Relaxed structures from a DFT study of Y at the Σ11 (332)[1-10] symmetric tilt grain boundary in bcc Mo

They can include metastable forms and reference structures, such as a clean host or a free molecule. Learned potentials proposed many of the starting structures, and made any amorphous part.

A slab (Mo151Y), relaxed in r2SCAN with the first 24 atoms held:
152
Lattice="8.9117 5.225 0 -8.9117 5.225 0 0 0 37.54" pbc="T T F"
Mo -0.002 0.821 16.909
Mo -4.458 6.046 16.909
Mo -0.002 6.046 16.909
Mo 4.454 6.046 16.909
Mo -2.23 2.281 17.808
Mo 2.226 2.281 17.808
Mo -2.23 7.506 17.808
Mo 2.226 7.506 17.808
Mo -4.458 3.699 18.123
Mo -0.002 3.699 18.123
Mo 4.454 3.699 18.123
Mo -0.002 8.924 18.123
Mo -0.002 1.111 19.419
Mo -4.458 6.336 19.419
Mo -0.002 6.336 19.419
Mo 4.454 6.336 19.419
Mo -6.686 4.928 19.713
Mo -2.23 4.928 19.713
Mo 2.226 4.928 19.713
Mo 6.682 4.928 19.713
Mo -4.458 3.476 20.641
Mo -0.002 3.476 20.641
Mo 4.454 3.476 20.641
Mo -0.002 8.701 20.641
Mo -4.458 4.199 6.487
Mo -0.002 4.199 6.487
Mo 4.454 4.199 6.487
Mo -0.002 9.424 6.487
Mo -6.687 5.54 7.046
Mo -2.231 5.54 7.046
Mo 2.225 5.54 7.046
Mo 6.681 5.54 7.046
Mo -0.002 1.807 7.62
Mo -4.458 7.032 7.62
Mo -0.002 7.032 7.62
Mo 4.454 7.032 7.62
Mo -2.228 3.154 8.18
Mo 2.228 3.154 8.18
Mo -2.228 8.379 8.18
Mo 2.228 8.379 8.18
Mo -4.457 4.621 8.91
Mo -0.001 4.621 8.91
Mo 4.455 4.621 8.91
Mo -0.001 9.846 8.91
Mo -6.685 6.01 9.569
Mo -2.229 6.01 9.569
Mo 2.226 6.01 9.569
Mo 6.682 6.01 9.569
Mo 0 2.243 10.252
Mo -4.456 7.468 10.252
Mo 0 7.468 10.252
Mo 4.456 7.468 10.252
Mo -2.231 3.654 10.927
Mo 2.225 3.654 10.927
Mo -2.231 8.879 10.927
Mo 2.225 8.879 10.927
Mo -4.457 5.084 11.63
Mo -0.001 5.084 11.63
Mo 4.455 5.084 11.63
Mo -0.001 10.309 11.63
Mo -6.686 6.515 12.287
Mo -2.231 6.515 12.287
Mo 2.225 6.515 12.287
Mo 6.681 6.515 12.287
Mo -4.459 2.719 12.956
Mo -0.003 2.719 12.956
Mo 4.453 2.719 12.956
Mo -0.003 7.944 12.956
Mo -6.686 4.138 13.64
Mo -2.23 4.138 13.64
Mo 2.226 4.138 13.64
Mo 6.682 4.138 13.64
Mo -0.003 0.335 14.276
Mo -4.459 5.56 14.276
Mo -0.003 5.56 14.276
Mo 4.453 5.56 14.276
Mo -2.23 1.765 14.979
Mo 2.226 1.765 14.979
Mo -2.23 6.99 14.979
Mo 2.226 6.99 14.979
Mo -4.459 3.173 15.62
Mo -0.003 3.173 15.62
Mo 4.453 3.173 15.619
Mo -0.003 8.398 15.62
Mo -6.687 4.621 16.311
Mo -2.231 4.622 16.31
Mo 2.225 4.621 16.311
Mo 6.681 4.621 16.311
Mo -2.231 2.048 21.223
Mo 2.224 2.047 21.229
Mo -2.232 7.27 21.228
Mo 2.225 7.271 21.231
Mo -0.003 0.599 21.919
Mo -4.457 5.824 21.921
Mo -0.005 5.824 21.921
Mo 4.452 5.823 21.919
Mo -6.685 4.417 22.558
Mo -2.23 4.416 22.561
Mo 2.224 4.417 22.559
Mo 6.682 4.416 22.554
Mo -4.457 2.986 23.264
Mo -0.007 2.986 23.264
Mo 4.456 2.988 23.27
Mo -0.008 8.213 23.271
Mo -2.23 1.557 23.898
Mo 2.229 1.567 23.898
Mo -2.231 6.794 23.909
Mo 2.224 6.792 23.899
Mo -0.002 0.137 24.584
Mo -4.457 5.373 24.584
Mo -0.005 5.373 24.585
Mo 4.453 5.362 24.584
Mo -6.686 3.939 25.247
Mo 2.223 3.94 25.248
Mo -2.231 3.95 25.258
Mo 6.681 3.933 25.277
Mo -0.008 2.51 25.904
Mo -4.46 7.729 25.925
Mo 0.001 7.73 25.924
Mo 4.462 7.735 25.906
Mo -6.686 6.3 26.608
Mo -2.231 6.321 26.626
Mo 2.223 6.3 26.607
Mo 6.682 6.307 26.603
Mo -4.458 4.897 27.28
Mo -0.002 4.898 27.28
Mo 4.459 4.881 27.271
Mo -0.005 10.106 27.27
Mo 2.217 3.421 27.95
Mo -2.229 3.462 27.957
Mo 2.236 8.645 27.951
Mo -2.229 8.677 27.97
Mo -0.02 2.046 28.617
Mo 4.473 7.27 28.616
Mo -4.423 7.274 28.695
Mo -0.035 7.274 28.694
Mo -6.726 5.802 29.313
Mo 2.269 5.801 29.313
Mo 6.685 5.796 29.306
Mo -2.228 5.793 29.389
Mo -4.467 4.422 29.899
Mo 0.007 4.426 29.9
Mo 4.397 4.464 29.896
Mo 0.055 9.692 29.899
Mo -2.233 2.959 30.506
Mo 2.174 2.984 30.505
Mo 2.274 8.207 30.503
Mo -0.036 1.608 31.047
Mo 4.487 6.83 31.047
Mo -4.791 6.676 31.067
Mo 0.326 6.678 31.067
Y -2.233 8.344 31.139
